DFT results

Calculations on a pair of neutral As and Sr atoms in vacuum (lowest electronic state found, head-on collision, by centre-of-mass energy) with scalar-relativistic CCSD(T) (remark: not checked against measurements) yield a classical turning point at 1 eV of 2.196 Å, a classical turning point at 3 eV of 2.005 Å, a classical turning point at 10 eV of 1.721 Å, a classical turning point at 30 eV of 1.427 Å, a classical turning point at 100 eV of 1.120 Å and a classical turning point at 300 eV of 0.850 Å. Calculations on the gas-phase reaction Ir(MeCp)(C2H4)2 + H2 → IrH(C2H4)2 + MeCpH with PBE0-D3(BJ) (remark: not checked against measurements) yield a reaction enthalpy change, ΔH_rxn (298 K) of 186.9 kJ/mol and an entropy change of the reaction at 298 K and 1 bar of 84 J/(mol K). Calculations on zinc blende ZnO with Mg on 75% of the cation sites (stress-free, one quasi-random Mg36Zn12O48 cell) with DFT (LDA) (remark: not checked against measurements) yield a relative energy with respect to the wurtzite phase of 48.8 meV per formula unit. With ωB97M-V//ωB97X-D3(BJ), we obtain for the gas-phase dissociative ionization e⁻ + GeMe2(OH)2 → GeMe2(OH) + OH⁺ + 2 e⁻ (remark: not checked against measurements) a thermochemical threshold E_th(0 K) of 17.56 eV. With r2SCAN with semicore states, we obtain for a Ga atom (bonded to 4 O at 1.80 to 1.87 Å) in amorphous In-Ga-Zn oxide (In:Ga:Zn = 1:3:2) (defect-free, quenched sample 4) (remark: such values missed their lab check; a learned potential made the glass) a ⁷¹Ga QCC (C_Q) of -12.1 MHz. Calculations on adsorbed cyclo-C(CHC)CCCHCHCH on the (321) surface of molybdenum with RPBE//rev-vdW-DF2 (remark: the same calculation in rev-vdW-DF2 missed its lab check) yield a formation energy relative to CH4(g) and H2(g) of 9.03 eV. Calculations on GeH4 adsorbed on Si(100)-(2×1), with one Cl on each dimer atom (1.18 nm² cell) with optB88-vdW//r2SCAN+rVV10 (remark: not checked against measurements) yield an adsorption energy for molecular (undissociated) adsorption, negative if favourable of -0.19 eV. With DFT (r2SCAN), we obtain for a Zn atom (bonded to 4 O at 1.92 to 2.10 Å) in amorphous InGaZnO4 of low density (4.75 g/cm³) (defect-free, quenched sample 3) (remark: such values missed their lab check; a learned potential made the glass) a ⁶⁷Zn quadrupolar coupling constant C_Q of 21.7 MHz and an electric field gradient asymmetry parameter of 0.33. Calculations on a free-standing fluorite-type CeO2 (Fm-3m) nanosheet with (111) faces and 5 cation layers (with 5 H2O taken up on each face per 51 Å² cell) with one-shot HSE06 on r2SCAN+rVV10 orbitals and geometries (remark: not checked against measurements; some molecules are loosely bound and turn easily; sensitive to the arrangement of H) yield an ionisation potential shift relative to the clean slab (measured from the bulk valence band maximum, averaged over the two faces) of -0.38 eV. Calculations on phenylphosphonic acid adsorbed on bare TiN(100) slab (1.16 nm² cell) with RPBE//r2SCAN+rVV10 (remark: not checked against measurements) yield an adsorption energy for molecular (undissociated) adsorption, negative if favourable of 0.40 eV. With transition-state theory on optB88-vdW//r2SCAN+rVV10, we obtain for WCl5 adsorbed on bare Co(0001) (0.84 nm² cell, gas at 10 Pa) (remark: not checked against measurements; its electronic state is in doubt) a log10(θ) at adsorption-desorption equilibrium for the intact molecule, 250 °C, reactions ignored of 0.0. Calculations on MoI adsorbed on Mo/N-terminated β-Mo2N(001) with rev-vdW-DF2 yield a net atoms-in-molecules (AIM) charge of the adsorbate of -0.07 e, a work-function difference between the surface with and without the adsorbate, one adsorbate per 1.08 nm² of -0.05 eV and an upper end of the adsorbate's harmonic vibrational spectrum of 257 cm^-1. Calculations on the reaction Si-F + HBr → Si-Br + HF of one molecule with one Si-F bond in amorphous Si36F8O68 representing fluorosilicate glass (SiOF) with 7 at.% F (mean over 3 typical bonds) with rev-vdW-DF2 on r2SCAN+rVV10 geometries (remark: the same calculation in r2SCAN+rVV10 missed its lab check on reaction energies; the glass is a bond-switching model) yield a ΔE_r (free gas + empty glass → reacted glass + free gaseous byproduct, < 0 if favorable) of 0.70 eV. Calculations on gaseous Ir(C2H4)(CO) (name: carbonyl(ethylene)iridium) with r2SCAN-D4//ωB97X-D3(BJ) (remark: not checked against measurements) yield a vertical ionisation energy (VIE) of 8.03 eV, an AIE of 7.68 eV, an EA_v of 1.14 eV, an electron affinity E(optimized neutral) − E(optimized anion) of 1.77 eV and a vertical electron detachment energy of the anion of 1.97 eV. With HSE06 on r2SCAN geometries, we obtain for an O atom (bonded to 2 Ga and 1 Zn at 1.89 to 2.03 Å) in amorphous mixed oxide of indium, gallium and zinc in the atomic proportions 1:1:2 (defect-free, quenched sample 5) (remark: such values missed their lab check; a learned potential made the glass) a C_Q (e²qQ/h) of ¹⁷O of 5.00 MHz. Calculations on a C atom (in CH3; bonded to 3 H, and to Hf of the surface) of reacted AlMe3 (split into C2H6Al (on Hf and O) and CH3 (on Hf)) on bare monoclinic HfO2(001) (coverage 0.95 per nm²) with PBEsol ΔSCF on r2SCAN+rVV10 geometries (remark: not checked against measurements; the surface is metastable, as it has a lower form; other products may be lower) yield a ΔBE(C 1s) vs. C bonded to 3 H and Al in AlMe3(g) of -1.22 eV. With r2SCAN with HSE06 band edges, we obtain for Cr on Si's site in zinc-blende GeSi (F-43m) (with the pure elements as reservoirs) (remark: not checked against measurements) a formation energy (E_F = E_g/2) of 1.94 eV and an equilibrium charge state for a mid-gap Fermi level of 0.00 e. With r2SCAN + a Boltzmann size-effect model, we obtain for InTi2C MAX phase ((10-11) top surface, current along [-12-10], single crystal with fully diffuse surfaces) (remark: not checked against measurements; its bulk resistivity comes from a calculation that missed its lab check) a line resistivity at 295 K (5 nm CD, aspect ratio 1) of 34.1 μΩ·cm, a line resistivity at 295 K (10 nm CD, aspect ratio 1) of 21.2 μΩ·cm and a line resistivity at 295 K (20 nm CD, aspect ratio 1) of 14.6 μΩ·cm. Calculations on an O atom (in CO; bonded to C) of reacted Mo(CO)6 (split into C5MoO5 (on Al and Ni) and CO (on Ni)) on bare NiAl(110) (coverage 1.08 per nm²) with r2SCAN on r2SCAN+rVV10 geometries (remark: other products may be lower) yield a net Bader charge of the oxygen atom in the ground state of -1.13 e, a net Bader charge of the core-ionized oxygen atom, core-hole charge included of -0.72 e and a gain in QTAIM electron population of the adsorbate due to the core hole (exaggerates the charge transfer) of 1.03. Calculations on AlH(N(CH3)2)2 adsorbed on Al-terminated Al3Ti(110) with detailed balance with unit sticking on rev-vdW-DF2 (remark: this method missed its lab check on binding energies) yield a log10(k_des/s⁻¹) at 200 °C of -9.4, a log10(k_des/s⁻¹) at 300 °C of -4.4 and a log10(k_des/s⁻¹) at 400 °C of -0.9. Calculations on the wet-etch step in which aqueous F⁻ breaks the In-N bond of the InN cluster model In(OH)2(H2O)-NHIn(OH)2(H2O) (3 further explicit waters, etchant at 1 mol/L, a path on which the metal first binds the new group) with ωB97M-V/SMD//B3LYP-D4 (remark: this method missed its lab check; the change with temperature is unreliable; the metal has fewer neighbors than in many solids, so may react far more easily than its film; the metal may hold too few waters; ωB97M-V's barriers on metals are below measured ones; forms with a further bridge, which can be much lower, were left out) yield an effective activation Gibbs energy at 80 °C (maximum rise above the lowest preceding minimum, reactants included) of 71.8 kJ/mol and a per-bond log10 TST rate (rate in s⁻¹) for 1 M etchant at T = 80 °C of 2.2. With r2SCAN+rVV10, we obtain for Be-doped, O-deficient tetragonal HfO2 (P42/nmc) with Be on 9.38% of cation sites and compensating vacancies on 4.69% of O sites (stress-free, one quasi-random Hf29Be3O61 cell) (remark: the tetragonal cell is distorted, and is tetragonal only on average) an ECN(Be) of 3.5, an average bond length of Be of 1.605 Å, an ECN(Hf) of 6.4, an average bond length of Hf of 2.121 Å, an ECN(O) of 3.0 and an average bond length of O of 2.053 Å. With DFT (r2SCAN), we obtain for a Ga atom (bonded to 4 O; 3.28 Å from the defect) at an O vacancy (charge 0; the missing O was bonded to 3 Ga; nearest metals Ga at 1.6 Å, Ga at 1.6 Å, Ga at 2.3 Å, Ga at 3.3 Å and Ga at 3.7 Å) in non-crystalline Ga-Zn oxide of metal composition Ga:Zn = 5:1 (remark: not checked against measurements; a learned potential made the glass; with the core hole its sign may differ) a Ga 1s binding energy shift in the initial-state approximation, relative to the Ga mean in the pristine film of 0.24 eV and a defect-induced initial-state shift in the Ga 1s binding energy of the same atom of 0.07 eV. With PBEsol ΔSCF on HSE06 geometries, we obtain for an N atom (bonded to 3 Si at 1.75 to 1.79 Å; 4.4 Å into the amorphous Si3N4 from the interface) in a stack of Si3N4 on Si(001) (remark: atoms' shifts narrowly missed their lab check; one small model of the interface) a core-level shift (CLS) of N 1s from its mean binding energy at interior sites of the amorphous Si3N4 of 0.10 eV, an initial-state component of the nitrogen 1s chemical shift from the mean peak position inside the amorphous Si3N4 of 0.18 eV and a final-state (relaxation) component of the N 1s chemical shift referenced to the mean peak position inside the amorphous Si3N4 of -0.08 eV. With ωB97M-V//r2SCAN+rVV10, we obtain for TiBr4 adsorbed on amorphous SiO2 film surface with an areal OH density of 4.1/nm² (1.45 nm² cell) (remark: not checked against measurements; one patch of a glass that a learned potential made; the reference surface relaxed to a lower form; the slab has a lower form) an adsorption energy for molecular (undissociated) adsorption, negative if favourable of -0.75 eV. With r2SCAN+rVV10, we obtain for wurtzite Al0.75Sc0.25N alloyed with Zn and Hf at 8.33% and 8.33% of the cation sites, respectively (stress-free, one quasi-random Al28Sc12Hf4Zn4N48 cell) (remark: the same calculation in HSE06 missed its lab check) a calculated energy gap (counting any defect levels) of 2.50 eV. Calculations on the reaction CH2CHCHCH2* → CH2CHCHCH* + H* on Ru(10-11) with RPBE//rev-vdW-DF2 yield a reaction barrier measured from the adsorbed reactant of 0.35 eV and an E_TS relative to the gas-phase reactant of -0.93 eV. With r2SCAN+rVV10, we obtain for charge-compensated Y/Ga co-doped polar orthorhombic Hf0.5Zr0.5O2 (Pca2_1) with Y on 3.12% and Ga on 3.12% of cation sites and vacancies on 1.56% of O sites (stress-free, one quasi-random Hf15Zr15YGaO63 cell, single domain, axis 1 the long one and 3 along the polarization as counted from fluorite) (remark: not checked against measurements) a stiffness coefficient C44 of 80 GPa, a stiffness coefficient C55 of 78 GPa and a stiffness coefficient C66 of 117 GPa. Calculations on the gas-phase dissociative electron attachment e⁻ + BMe2Cl → BMe2⁻ + Cl with CCSD(T)//ωB97X-D3(BJ) (remark: not checked against measurements) yield a thermochemical threshold E_th(0 K) of 5.17 eV. Calculations on Ni/W(110) (single adatom) with transition-state theory on RPBE with r2SCAN+rVV10's prefactor (remark: the same calculation in r2SCAN+rVV10 missed its lab check on barriers) yield an adatom hop rate per path along the easy diffusion direction at 25 °C of 34000 s⁻¹, an adatom hop rate per path along the easy diffusion direction at 100 °C of 1.1e+06 s⁻¹, an adatom hop rate per path along the easy diffusion direction at 250 °C of 5.4e+07 s⁻¹ and an adatom hop rate per path along the easy diffusion direction at 400 °C of 4.7e+08 s⁻¹. Calculations on H interstitial in amorphous In-Ga-Zn-O (In:Ga:Zn = 2:3:1) (mean over samples) with DD-PBE0 (remark: a learned potential made the glass; not checked against measurements; some of its traps are shallow in r2SCAN, and may ionise in a larger cell) yield a defect level +1/-1 below E_C (positive = below the CBM), with each charge state at its minimum-energy site of -0.12 eV. Calculations on antipolar o-Hf0.5Zr0.5O2 (Pbca) with 6.25% of cation sites occupied by Y and 6.25% by Ta (stress-free, one quasi-random Hf14Zr14Y2Ta2O64 cell) with DFT-PBEsol (remark: not checked against measurements) yield a shortest pseudocubic lattice parameter of 5.017 Å, a length of the middle pseudocubic axis of 5.069 Å and a largest of the three pseudocubic cell lengths of 5.236 Å.